At the CAM-B3LYP level, AlInZn3Se3S3 (P1, No. 1) (remark: doubtful: it includes the strain energy of another functional's geometry) shows an energy of mixing from Zn3InAlSe6 and Zn3InAlS6 in the R3 structure of 0.570 meV/atom.